## gaseous Ga(OSiH3), name: (siloxo)gallium
binary-encounter-Bethe (BEB) theory on Hartree-Fock orbitals with an ωB97M-V threshold results
remark: not checked against measurements
electron-impact total ionization cross section (TICS) at 12 eV: 0.292 Å²
electron-impact total ionization cross section (TICS) at 15 eV: 1.31 Å²
electron-impact total ionization cross section (TICS) at 20 eV: 3.23 Å²
electron-impact total ionization cross section (TICS) at 30 eV: 5.83 Å²
electron-impact total ionization cross section (TICS) at 50 eV: 7.85 Å²
electron-impact total ionization cross section (TICS) at 70 eV: 8.28 Å²

## amorphous indium-zinc oxide (2:1 In:Zn), O atom (bonded to 3 In and 1 Zn; 3.73 Å from the defect) at an O vacancy holding one H (charge +1; as H on metal; the missing O was bonded to 3 In and 1 Zn; nearest metals Zn at 2.2 Å, In at 2.2 Å, In at 2.3 Å, In at 2.3 Å and Zn at 3.4 Å)
LAK on r²SCAN geometries results
remark: such values missed their lab check; a learned potential made the glass; the sign means little, as η is near 1
C_Q(¹⁷O): -1.03 MHz

## methylated amorphous SiO2 with 2.8 × 10¹⁴ Si-CH3/cm² and 1.4 × 10¹⁴ OH/cm² (SiOCH model), reaction [C10H22Si]H* + RuO4 → [C10H22Si]ORuO2(OH)* at a full inhibitor layer of (dimethylamino)dimethyl(octyl)silane (bound by SiMe2(nOct)(NMe2) + H* → SiC10H23* + C2H7N; 0.7 per nm²), 1.45 nm² supercell
optB88-vdW//r²SCAN+rVV10 results
remark: not checked against measurements; one patch of a glass that a learned potential made; the slab may have a lower form
transition-state energy relative to the separated reactants: 0.43 eV
transition-state energy relative to the adsorbed state: 0.94 eV
ΔEr for forming the adsorbed products from the non-interacting reactants: -0.82 eV

## reactant complex of the gas-phase abstraction Ru(CH3)Cp(CO)2 + H → Ru(CH2)Cp(CO)2 + H2, S = 1/2
PW6B95-D3(BJ)//ωB97X-D3(BJ) results
remark: not checked against measurements
enthalpy relative to the separated reactants at 298 K: -0.5 kJ/mol

## layer of adsorbed PF3 on Ni/Si-terminated NiSi(010) (lattice parameters b < a < c), surface cell area 1.16 nm²
rev-vdW-DF2 results
φ (coverage 3.5 nm⁻²): 5.40 eV
average Bader charge per adsorbate at a coverage of 3.5 nm⁻²: -0.31 e
φ (coverage 6.1 nm⁻²): 5.36 eV
average Bader charge per adsorbate at a coverage of 6.1 nm⁻²: -0.20 e

## 3.5 S atoms per nm² between two hcp Ru(0001) crystals, bottom-up layer sequence, 0° between close-packed rows
r²SCAN results
remark: this method missed its lab check; an idealized interface; the parted faces rebuild
W_sep,min: 4.16 J/m²

## wurtzite AlN in P63mc, Fe on Al's site, neutral, 5 unpaired electrons, averaged over directions
r²SCAN + T-matrix and Boltzmann transport results
remark: this method missed its lab check; leaves out scattering by the defect's spin or reorientation
threshold defect concentration (10% decrease in lattice thermal conductivity κ_lat, 300 K): 8.9e+18 cm⁻³
threshold defect concentration (50% decrease in lattice thermal conductivity κ_lat, 300 K): 1.5e+20 cm⁻³

## gas-phase reaction BiF3 + NH3 → BiF2(NH2) + HF
ωB97M-V//PBE0-D3(BJ) results
remark: not checked against measurements; the saddle lies below the separated products; the barrier from the reactants' complex may be much higher
ΔH‡ (298 K), one step, relative to separated reactants: 10.3 kJ/mol
activation Gibbs energy ΔG‡ at 298 K and 1 bar for a single step, with separated reactants as the zero of energy: 51 kJ/mol
activation Gibbs energy ΔG‡ at 500 K and 1 bar for a single step, with separated reactants as the zero of energy: 79 kJ/mol
activation Gibbs energy ΔG‡ at 700 K and 1 bar for a single step, with separated reactants as the zero of energy: 108 kJ/mol

## AuCu3-type ScPd3, DFT-r2SCAN optimised crystal structure
PBEsol + Boltzmann transport with a constant relaxation time results
remark: the same calculation in r2SCAN missed its lab check on Hall coefficients for a constant mean free path
initial slope dρ_H/dB of the ordinary Hall resistivity at 295 K (negative if electron-like): 1.42 ×10⁻¹⁰ m³/C

## N-adatom 2×2 surface of GaN(0001), covered with H, neutral O atom on N's site, 1.05 nm² surface cell
rev-vdW-DF2//r²SCAN+rVV10 results
remark: r2SCAN+rVV10 missed its lab check; the polar slab has an unscreened field
segregation energy from the sixth atomic layer to the second atomic layer, negative if favourable: -0.62 eV
energy of the atom in the fourth layer relative to the sixth layer: -0.26 eV

## CHC* → C2* + H* on the Mo/N-terminated β-Mo2N(001) surface
r²SCAN+rVV10//rev-vdW-DF2 results
remark: not checked against measurements
ΔE_rxn (species adsorbed separately): 0.04 eV

## substitutional Sc on one Si site 0.6 Å below the Si-terminated C54-TiSi2(111) surface, shortest axis a, longest axis c
rev-vdW-DF2 results
remark: this method missed its lab check on pure metals; the clean surface is partly reconstructed; metastable, as a structure with a displaced host atom lies over 1 eV lower
substitution energy of Sc for Si relative to bulk Sc and bulk Si: 0.57 eV
segregation energy E_seg with respect to the same type of site at a depth of 4.4 Å (negative if this site is favoured): -0.34 eV

## clean (110) facet of W, reaction EtI → C2H4* + I* + H* (in which further bonds part too; EtI = iodoethane), 1.13 nm² surface unit cell, gas-phase pressure of 10 Pa
transition-state theory on rev-vdW-DF2//r²SCAN+rVV10 results
remark: this method missed its lab check on sticking probabilities; a structure isn't fully relaxed
Arrhenius Ea of the reaction from the adsorbed state at 250 °C: 0.09 eV
log10 of the rate constant from the adsorbed state in s⁻¹ at 250 °C: 11.7
log10 of the reaction probability at 250 °C: 0.0

## a-InGaZnO4 obtained at a quenching rate of 270 K ps⁻¹, O atom (bonded to 2 In and 1 Ga; 3.46 Å from the defect) at an O vacancy holding one H (charge -1; as H on metal; the missing O was bonded to 1 In and 3 Zn; nearest metals In at 1.6 Å, In at 1.8 Å, Zn at 2.0 Å, Zn at 3.6 Å and In at 3.9 Å)
HSE06 on r²SCAN geometries results
remark: such values missed their lab check; a learned potential made the glass; metals trap two of the electrons, and in HSE06 such forms are almost never as stable as charge +1; includes a lasting rearrangement of the glass
C_Q(¹⁷O): 4.86 MHz

## SnBr2⁻ + I dissociation channel of electron attachment to an isolated SnBr2I molecule
B2GP-PLYP-D3(BJ)//ωB97X-D3(BJ) results
remark: not checked against measurements
thermodynamic threshold energy at 0 K: -0.81 eV

## amorphous HfO2 with 6.7 OH per 100 Å² of surface, HfCl4 adsorbed on a full inhibitor layer of butylphosphonic acid (bound by BuPO3H2 + OH* → PC4H10O3* + H2O; 3.3 per nm²), 1.19 nm² supercell
transition-state theory on r²SCAN+rVV10 results
remark: not checked against measurements; it binds more strongly between the inhibitors; one patch of a glass that a learned potential made; rates may be too high at low temperature; with estimated vibrations
Arrhenius activation energy of molecular desorption at 250 °C: 1.23 eV
log10 of the pre-exponential for desorption of the adsorbed molecule without reaction, in s⁻¹, at 250 °C: 17.5
log10 of the rate constant for non-dissociative desorption in s⁻¹ at 150 °C: 2.8
log10 of the rate constant for non-dissociative desorption in s⁻¹ at 250 °C: 5.6
log10 of the rate constant for non-dissociative desorption in s⁻¹ at 350 °C: 7.5